r2SCAN+rVV10 gives D022-TiGa3 in I4/mmm a density of 6.98 g/cm³, an energy above competing phases of -42 meV/atom, a cohesive energy of 3.92 eV/atom and a states at Fermi level of 0.32 per eV per atom.
PBE gives the high-κ/metal gate stack of NbN, 1.4 nm HfO₂ and 0.7 nm interfacial SiO₂ whose cap plane holds 1 Sc, oxygen plane 3 N, contact plane 4 W and second plane 4 C a work of separation of 7.18 J/m².
r2SCAN+rVV10 predicts that Lu₃InTe₅ in P2₁/m has a volume of 32.5 Å³ per atom.
PBEsol predicts that InP: InP with 1 P, 1 Si, 1 Zn and 1 H added, and 2 In removed, structure 84cbf9 has an energy from the start of -0.50 eV.
r2SCAN predicts that K₄CO₄ in C2/c has a net magnetic moment of 0.00 μB per atom.
r2SCAN gives Li₂Sr₂Ta₃O₁₀ in I4/mmm a density of 7.14 g/cm³, an energy above competing phases of 15 meV/atom, a cohesive energy of 6.55 eV/atom and a states at Fermi level of 0.20 per eV per atom.
r2SCAN+rVV10 gives a (110)-oriented YAuSb surface in F4̄3m a work function of 4.07 eV.
r2SCAN gives Y₃ScO₆ in Ia3̄ a net magnetic moment of 0.00 μB per atom.